Calculated properties

formula	space group	system	theory	result	experiment
IrAlTa$_{3}$Zr$_{3}$	R32	2/2 superlattice	r2SCAN	density 11.48 g/cm³; mean distance to the nearest neighbour 2.717 Å; lattice constant a 7.506 Å; lattice constant c 18.42 Å; mean distance from Ir to its 12 nearest neighbours 2.943 Å; mean distance from Al to its 12 nearest neighbours 2.996 Å	-
Zn$_{2}$SnPbPBi$_{2}$Sb	P1	2/2 superlattice	PBEsol	density 6.981 g/cm³; mean distance to the nearest neighbour 2.536 Å; lattice constant a 6.203 Å; lattice constant b 6.302 Å; lattice constant c 12.51 Å; mean distance from Sn to its 4 nearest neighbours 2.812 Å	-
SnAg$_{3}$	I4/mmm	-	r2SCAN	density 9.722 g/cm³; mean distance to the nearest neighbour 2.985 Å; lattice constant a 4.239 Å; lattice constant c 8.407 Å; mean distance from Sn to its 12 nearest neighbours 2.989 Å	SnAg3 (Cu3Ti type (oP8), Pmmn): density 9.93 g/cm³
ordered Cr$_{2}$FeAl$_{0.5}$Ga$_{0.5}$	Pmmn	2/2 superlattice	r2SCAN	density 7.608 g/cm³; mean distance to the nearest neighbour 2.416 Å; lattice constant a 2.857 Å; lattice constant b 3.891 Å; lattice constant c 16.35 Å; mean distance from Al to its 14 nearest neighbours 2.619 Å	-
Mo$_{3}$MnInSnC$_{2}$	P3m1	superlattice with 1/1 periodicity	PBEsol	density 9.040 g/cm³; mean distance to the nearest neighbour 2.261 Å; lattice constant a 3.096 Å; lattice constant c 13.28 Å; mean distance from In to its 12 nearest neighbours 3.021 Å; mean distance from Sn to its 12 nearest neighbours 2.961 Å	-
GaPdNiBa	P2$_{1}$/m	2/2 superlattice	r2SCAN	density 6.907 g/cm³; mean distance to the nearest neighbour 2.636 Å; lattice constant a 7.458 Å; lattice constant b 4.299 Å; lattice constant c 11.46 Å; β of the conventional cell 103.1 °	-
Re2S2TeSe	P-4m2	2 + 2 superlattice	r2SCAN	density 8.742 g/cm³; mean distance to the nearest neighbour 2.456 Å; lattice constant a 7.034 Å; lattice constant c 9.876 Å; mean distance from Te to its 3 nearest neighbours 2.798 Å; mean distance from Se to its 3 nearest neighbours 2.653 Å	-
VWO4	P21/m	4 + 4 superlattice	r2SCAN	density 7.340 g/cm³; mean distance to the nearest neighbour 1.908 Å; lattice constant a 4.886 Å; lattice constant b 2.905 Å; lattice constant c 19.05 Å; β of the conventional cell 91.23 °	-
BiGa$_{2}$As	P$\bar{4}$m2	-	r2SCAN	density 6.472 g/cm³; mean distance to the nearest neighbour 2.563 Å; lattice constant a 4.245 Å; lattice constant c 6.029 Å; mean distance from Ga to its 4 nearest neighbours 2.606 Å	-
Rb2Al2AsP	P2/c	2 + 2 superlattice	HSE06	density 3.391 g/cm³; mean distance to the nearest neighbour 2.717 Å; lattice constant a 8.560 Å; lattice constant b 8.052 Å; lattice constant c 10.80 Å; β of the conventional cell 119.5 °	-
LuGe	Cmcm	-	r2SCAN	density 9.809 g/cm³; mean distance to the nearest neighbour 2.768 Å; lattice constant a 4.141 Å; lattice constant b 10.45 Å; lattice constant c 3.876 Å; mean distance from Lu to its 7 nearest neighbours 2.954 Å	-
TaSeS	R$\bar{3}$m	4/4 superlattice	r²SCAN+D3(BJ)	density 7.734 g/cm³; mean distance to the nearest neighbour 2.528 Å; lattice constant a 3.422 Å; lattice constant c 74.18 Å; mean distance from S to its 3 nearest neighbours 2.477 Å; mean distance from Se to its 3 nearest neighbours 2.581 Å	-
LuY	P$\bar{3}$m1	2/2 superlattice	r2SCAN	density 7.029 g/cm³; mean distance to the nearest neighbour 3.430 Å; lattice constant a 3.590 Å; lattice constant c 11.17 Å; mean distance from Lu to its 12 nearest neighbours 3.510 Å; mean distance from Y to its 12 nearest neighbours 3.558 Å	-
AuBaSi	P$\bar{6}$m2	-	r2SCAN	density 7.380 g/cm³; mean distance to the nearest neighbour 2.850 Å; lattice constant a 4.339 Å; lattice constant c 5.000 Å; mean distance from Ba to its 12 nearest neighbours 3.539 Å	-
Ag$_{3}$Cu$_{3}$Ba$_{4}$	P2/m	1/1 superlattice	r2SCAN	density 5.634 g/cm³; mean distance to the nearest neighbour 3.038 Å; lattice constant a 8.079 Å; lattice constant b 4.645 Å; lattice constant c 8.777 Å; β of the conventional cell 107.9 °	-
GdLuCu2Si2	P-3m1	1 + 1 superlattice	PBEsol	density 8.084 g/cm³; mean distance to the nearest neighbour 2.565 Å; lattice constant a 4.093 Å; lattice constant c 7.296 Å; mean distance from Gd to its 12 nearest neighbours 3.043 Å; mean distance from Lu to its 12 nearest neighbours 2.929 Å	-